First-principles data

compound & theory & remark & density ρ [g/cm^3] \\
\hline
amorphous Bi50Pb36Zr14 oxide & r²SCAN+rVV10 & a learned potential made the glass; the cells have voids & 7.72 \\